ferroelectric orthorhombic HfO2, Sr-Ta pair (SrHf–TaHf), charge -2, spin 1/2, about C1 symmetry, nucleus: Hf with 7 O at 2.03 to 2.25 Å, 3.37 Å from the atom with the most spin; r2SCAN on HSE06 geometries (remark: hardly checked against measurements for such a metal; the electron may be partly the host's own; the isotropic part lacks core polarization); isotropic hyperfine coupling constant of ¹⁷⁷Hf: 6.57 MHz; axial part (A∥ − A_iso)/2 of the ¹⁷⁷Hf hyperfine tensor: -0.26 MHz